Calculated properties

r2SCAN+rVV10 predicts that the germanium (111) surface, fully chlorine-terminated with one Cl per top Ge atom, after adsorbing 9.6 Cl per nm² (1.25 nm² cell) (remark: a rebuilt layer, which a real surface needn't reach; from a provisional projection) has a mean Cl-Ge ICOHP (added Cl bonded to 1 Ge) of -6.35 eV and a mean Cl-Ge bond order ICOBI (added Cl bonded to 1 Ge) of 0.89.